DFT results

adsorbed CH<sub>2</sub>CHCC on Al-terminated Al<sub>3</sub>Ta(110) | optB88-vdW//rev-vdW-DF2 (remark: the same calculation in rev-vdW-DF2 missed its lab check) | formation energy ΔE<sub>f</sub> with respect to gaseous CH<sub>4</sub> and H<sub>2</sub>: 4.94 eV